Simulation summary

| formula | symmetry | case | theory | remark | result |
|---|---|---|---|---|---|
| gas-phase SH⁺ formation via e⁻ + Se(SH)$_{2}$ → Se(SH) + SH⁺ + 2e⁻ | - | - | ωB97M-V//ωB97X-D3(BJ) | not checked against measurements | thermochemical threshold E$_{th}$(0 K) 12.53 eV |
| BH$_{2}$F_ads on ruthenium (0001) | - | - | r2SCAN+rVV10//rev-vdW-DF2 | the same calculation in rev-vdW-DF2 missed its lab check on binding energies; a bond is so stretched that an adsorbate may be little more than its pieces | ΔG of adsorption at 200 °C and a pressure of 10 Pa, harmonic adsorbate model -1.47 eV; ΔG of adsorption at 300 °C and a pressure of 10 Pa, harmonic adsorbate model -1.23 eV; ΔG of adsorption at 400 °C and a pressure of 10 Pa, harmonic adsorbate model -1.00 eV |
| Al | Fm-3m, #225 | complex of substitutional Ti_Al with off-centre F_Al, 108 atoms in the defect-free supercell | RPBE on rescaled r2SCAN geometries | not checked against measurements; takes r2SCAN's k-mesh correction, which is too large for this functional; may include binding to the vacancy beside F; the interaction reaches far, so further shells and periodic images may matter; may not be converged with the k-mesh; only an order of magnitude, with no vibrational entropy | log10 of the equilibrium association constant K = [XY]/([X][Y]) in dilute solution at 100 °C (pair and free-solute concentrations per host atom) 2.5; log10 of the equilibrium association constant K = [XY]/([X][Y]) in dilute solution at 400 °C (pair and free-solute concentrations per host atom) 1.9 |
| aqueous conversion of [Ti(C5H8NO2)(OH)3(H2O)] (distorted octahedral, singlet, ligand bound by 1 amine N and 1 carboxyl O) to [Ti(C5H8NO2)(OH)3] (trigonal bipyramidal, singlet, ligand bound by 1 amine N and 1 carboxyl O) | - | balanced by liquid water; ligand, in any protonation state: L-prolinate | LC-ωPBE-D3(BJ)/SMD//B3LYP-D4 with no outer waters | not checked against measurements | ΔG⦵ at 25 °C 6.1 kJ mol⁻¹ |
| the transition state of the gas-phase protolysis Al(CH3)3 + HCl → Al(CH3)2Cl + CH4 | - | singlet path | ωB97X-D3(BJ) | - | magnitude of ν$_{imag}$ 574 1/cm; net Hirshfeld charge on the first reactant moiety -0.04 e |
| a-SiO$_{2}$ slab with 4.1 surface OH per nm² | - | reaction [C2H2N3]* + MoO2Cl2 → Cl* + [C2H2N3]MoO2Cl at a full inhibitor layer of 1,2,4-triazole (bound by triazole + OH* → C2H2N3* + H2O; 3.4 per nm²), supercell area 1.45 nm², p$_{gas}$ = 10 Pa | transition-state theory on ωB97M-V//r2SCAN+rVV10 | not checked against measurements; one patch of a glass that a learned potential made; the slab has a lower form; with estimated vibrations | log10 of the desorption rate constant of the gaseous product in s⁻¹ at 400 °C 13.0 |
| non-crystalline In–Ga–Zn oxide with [In]:[Ga]:[Zn] = 1:1:2 | - | O vacancy (charge +1; the missing O was bonded to 1 In and 2 Ga; nearest metals Ga at 1.8 Å, Ga at 1.8 Å, In at 2.3 Å, Zn at 3.1 Å and Ga at 3.4 Å) | r2SCAN meta-GGA | not checked against measurements; a learned potential made the glass; this form is never the stable one in HSE06 | second-moment width √M$_{2}$ of the full In, Ga and H ESR hyperfine envelope 39.8 mT; rms width of the whole ESR spectrum from In, Ga and H hyperfine coupling with the dominant nucleus omitted 19.1 mT; spin participation ratio (as a fraction of a cell of about 160 atoms) 0.066 |
| atomic F on Mo(321) | - | - | detailed balance with unit sticking on optB88-vdW//rev-vdW-DF2 | the same calculation in rev-vdW-DF2 missed its lab check on binding energies | log10 of the desorption rate constant in s⁻¹ at 200 °C -46.6; log10 of the desorption rate constant in s⁻¹ at 300 °C -35.9; log10 of the desorption rate constant in s⁻¹ at 400 °C -28.4 |
| gas-phase reaction Ir(iPr-amd)(CO)2 + H2 → IrH(CO)2 + HiPr-amd | - | iPr-amd: N,N'-diisopropylacetamidinato | PBE0-D3(BJ) | not checked against measurements | ΔH$_{rxn}$ at 298 K 178.8 kJ mol⁻¹; entropy of reaction, ΔS$_{rxn}$ (T = 298 K, P = 1 bar) 78 J/(mol K) |
| P21/c-phase HfO$_{2}$ doped with vanadium (12.5% of cation sites), charge-balanced by cation vacancies (3.12% of cation sites) | - | σ = 0, single SQS configuration, Hf$_{27}$V$_{4}$O$_{64}$ | HSE06 hybrid DFT | not checked against measurements | calculated band gap (counting any defect levels) 3.74 eV |
| single Cl adatom on a freestanding 1T-PtSe$_{2}$ monolayer | - | - | r2SCAN+rVV10 | such values missed their lab check | transition level ε(+/0) measured from the VBM 0.34 eV; transition level ε(+/0) measured down from the CBM 1.23 eV; defect level ε(+1/0) with respect to the vacuum level -5.61 eV; transition level ε(0/-) measured from the VBM 0.91 eV; transition level ε(0/-) measured down from the CBM 0.67 eV; defect level ε(0/-1) with respect to the vacuum level -5.04 eV |
| a-InGaZnO$_{4}$ (low density, 4.75 g/cc) | - | In atom (bonded to 5 O and 1 H; to 6 O without the defect; 1.84 Å from the defect) at an O vacancy holding one H (charge -1; as H on metal; the missing O was bonded to 2 In and 1 Zn; nearest metals Zn at 1.8 Å, In at 2.3 Å, In at 2.3 Å, Ga at 3.2 Å and Ga at 3.7 Å) | LAK on r2SCAN geometries | such values missed their lab check, which had only other elements; a learned potential made the glass; metals trap two of the electrons, and in HSE06 such forms are almost never as stable as charge +1 | ¹¹⁵In quadrupole coupling C_Q (eQV_zz/h) 319 MHz |